Calculated properties

RhNiCuGa, (110) film, about 8 Å thick, with Au for the outermost Cu / HSE06 / work function: 5.06 eV
SrMg2Au4Al (R-3m, no. 166), neutral missing Mg atom (v_Mg), simulation box of 32 atoms / HSE06 / density of states within about 0.4 eV of the Fermi level: 0.308 states/eV per atom
Cu2MoO5 (C2/m, no. 12), neutral missing O atom (v_O) (4-fold site), 32-atom supercell, elemental reference states / PBEsol (remark: doubtful) / formation energy: 1.62 eV
YFBr2 (Immm, no. 71), 2D sheet, thickness of 2 layers / HSE06+D3 / electron affinity: 3.32 eV
Al2B4N5As (Cm, no. 8) / r2SCAN / lattice constant a: 15.01 Å / lattice constant b: 2.882 Å / lattice constant c: 5.013 Å
MgCd3Zn4O8 (Pm) / HSE06 / calculated widest gap near the Fermi level: 1.935 eV / calculated gap between filled and empty levels: 1.935 eV
ZrSSe (Pmn21) / r2SCAN+D3(BJ) / lattice constant a: 3.734 Å / lattice constant b: 6.453 Å / lattice constant c: 12.23 Å
D019 WIr3 (P63/mmc), (10-11) surface, 12.9 Å film / HSE06 (remark: doubtful: it includes the strain energy of another functional's geometry) / surface energy: 3.65 J/m2